formula & symmetry & observed & theory & result \\
\hline
hexagonal Y$_2$AgAuO$_4$ & P-6m2, no. 187 & - & r²SCAN & m$_n$* parallel to the (001) plane 1.3 m0; electron effective mass m$_e$* along the c direction 0.56 m0 \\
orthorhombic TlErF$_4$ & Cmcm, no. 63 & - & r²SCAN & effective electron mass in the b direction 0.46 m0; electron effective mass m$_e$* along the c direction 0.72 m0; electron effective mass along [100] 0.76 m0 \\
Ba2YScTe5 & Cmc21 & - & r2SCAN+rVV10 & electron effective mass along [100] 0.29 m0; electron effective mass m$_e$* along the c direction 0.49 m0; effective electron mass in the b direction 1.1 m0 \\
orthorhombic BaGa$_2$O$_4$ & Cmc2$_1$, no. 36 & - & r²SCAN & electron effective mass m$_e$* along the c direction 0.36 m0; effective electron mass in the b direction 0.37 m0; electron effective mass along [100] 0.41 m0 \\
rhombohedral TlBi$_2$CrO$_6$ & R3, no. 146 & - & r2SCAN+U & m$_n$* parallel to the (001) plane 0.72 m0; electron effective mass m$_e$* along the c direction 0.76 m0 \\
RbCmSe4 & P4/nbm & - & r2SCAN+rVV10 & m$_n$* parallel to the (001) plane 0.37 m0; electron effective mass m$_e$* along the c direction 3.4 m0 \\
tetragonal PbF$_4$ & I4/mmm, no. 139 & - & r2SCAN+rVV10 & m$_n$* parallel to the (001) plane 0.64 m0; electron effective mass m$_e$* along the c direction 0.72 m0 \\
monoclinic CuMgMn$_3$O$_8$ & Cm, no. 8 & - & r2SCAN+U & electron effective mass m$_e$* at 2° from a 3.4 m0; effective electron mass in the b direction 6.1 m0; electron effective mass m$_e$* at 2° from the (001) normal 19 m0 \\
monoclinic K$_3$Ce$_2$YO$_6$ & C2/m, no. 12 & - & r2SCAN+U & electron effective mass m$_e$* at 10° from the (001) normal 0.70 m0; effective electron mass in the b direction 0.90 m0; electron effective mass m$_e$* at 10° from a 0.91 m0 \\
1T-TiS$_2$ & P-3m1, no. 164 & electron mass = 1.5 m_e (C6 (CdI2 type), 9e+20 carriers per cm³, 298 K, n-type, slightly Ti-rich), electron mass = 1.5 m_e (C6, single crystal, 9e+20 carriers per cm³, 298 K, n-type, Ti-rich) & r2SCAN+rVV10 & m$_n$* parallel to the (001) plane 0.52 m0; electron effective mass m$_e$* along the c direction 1.3 m0 \\
orthorhombic C$_{14}$H$_{14}$MnN$_4$O$_4$ & Iba2, no. 45 & - & r2SCAN+rVV10 & effective electron mass in the b direction 3.5 m0; electron effective mass along [100] 5.8 m0; electron effective mass m$_e$* along the c direction 11 m0 \\
rhombohedral Rb$_3$(CO$_3$)F & R-3c, no. 167 & - & r²SCAN & m$_n$* parallel to the (001) plane 0.54 m0; electron effective mass m$_e$* along the c direction 0.50 m0 \\
rhombohedral Rb$_2$Mn$_3$Br$_8$ & R-3m, no. 166 & - & r2SCAN+U+rVV10 & m$_n$* parallel to the (001) plane 0.35 m0; electron effective mass m$_e$* along the c direction 0.37 m0 \\
V2O4(OH) & C2/m & - & r2SCAN+U & effective electron mass in the b direction 0.55 m0; electron effective mass m$_e$* at 3° from a 6.0 m0; electron effective mass m$_e$* at 3° from the (001) normal 23 m0 \\
Cs2CuP & Cmcm & - & r2SCAN+rVV10 & effective electron mass in the b direction 0.29 m0; electron effective mass along [100] 0.49 m0; electron effective mass m$_e$* along the c direction 0.51 m0 \\
orthorhombic Fr$_3$RbF$_4$ & Cmmm, no. 65 & - & r²SCAN & electron effective mass m$_e$* along the c direction 0.36 m0; effective electron mass in the b direction 0.37 m0; electron effective mass along [100] 0.38 m0 \\
tetragonal Cs$_3$InGa$_8$ & I-4m2, no. 119 & - & r²SCAN & m$_n$* parallel to the (001) plane 0.22 m0; electron effective mass m$_e$* along the c direction 0.56 m0 \\
CsBaTaS4 & P21/m & - & r2SCAN+rVV10 & effective electron mass in the b direction 0.85 m0; electron effective mass m$_e$* along the c direction 2.5 m0; conduction-band effective mass along the bc-plane normal 4.8 m0 \\
orthorhombic Tb$_4$GaSbS$_9$ & Aea2, no. 41 & - & r²SCAN & effective electron mass in the b direction 1.8 m0; electron effective mass m$_e$* along the c direction 2.7 m0; electron effective mass along [100] 6.8 m0 \\
Ba2MnSi2O7Cl & P4bm & - & r2SCAN+U & m$_n$* parallel to the (001) plane 1.8 m0 \\
AgMn(SeO4)2 & P-1 & - & r²SCAN & m$_e$* (13° from [011]) 6.6 m0; electron effective mass at 10° from the normal to the bc plane 19 m0; m$_e$* (29° from [11−1]) 38 m0 \\
orthorhombic Rb$_2$AgSb & Cmcm, no. 63 & - & r2SCAN+rVV10 & electron effective mass m$_e$* along the c direction 0.25 m0; electron effective mass along [100] 0.62 m0; effective electron mass in the b direction 0.87 m0 \\
monoclinic KLiZn$_2$Br$_6$ & C2/c, no. 15 & - & r2SCAN+rVV10 & electron effective mass m$_e$* at 2° from a 0.42 m0; electron effective mass m$_e$* at 2° from the (001) normal 0.43 m0; effective electron mass in the b direction 0.49 m0 \\
monoclinic HgCoV$_2$O$_7$ & C2, no. 5 & - & r2SCAN+U & m$_e$* (15° from [101]) 1.1 m0; effective electron mass in the b direction 1.2 m0; m$_e$* (7° from [10−1]) 2.7 m0 \\
monoclinic K$_2$Li$_2$CeS$_4$ & C2/m, no. 12 & - & r²SCAN & effective electron mass in the b direction 22 m0 \\
tetragonal Ba$_4$Ga$_2$Te$_2$S$_5$ & P4/mbm, no. 127 & - & r2SCAN+rVV10 & m$_n$* parallel to the (001) plane 1.2 m0; electron effective mass m$_e$* along the c direction 0.68 m0 \\
hexagonal K$_6$CoS$_4$ & P6$_3$mc, no. 186 & - & r2SCAN+rVV10 & m$_n$* parallel to the (001) plane 2.9 m0; electron effective mass m$_e$* along the c direction 1.3 m0 \\
NaRaBO3 & C2/m & - & r²SCAN & electron effective mass m$_e$* at 3° from the (001) normal 0.27 m0; electron effective mass m$_e$* at 3° from a 0.58 m0; effective electron mass in the b direction 0.63 m0 \\
TbErAc2O6 & P21/c & - & r²SCAN & electron effective mass m$_e$* at 2° from the (001) normal 0.35 m0; effective electron mass in the b direction 0.37 m0; electron effective mass m$_e$* at 2° from a 0.38 m0 \\
orthorhombic Ca$_3$AsN & - & - & r²SCAN & effective electron mass in the b direction 0.31 m0; electron effective mass along [100] 0.56 m0; electron effective mass m$_e$* along the c direction 0.59 m0 \\
triclinic C$_{10}$H$_{10}$F$_2$O$_4$S$_2$ & P-1, no. 2 & - & r2SCAN+rVV10 & electron effective mass m$_e$* at 20° from a 2.7 m0; m$_e$* at 20° from the (010) plane normal 3.9 m0 \\
monoclinic La$_3$Cr$_2$AmV$_2$O$_{12}$ & P2, no. 3 & - & r2SCAN+U & electron effective mass m$_e$* at 11° from the (001) normal 20 m0 \\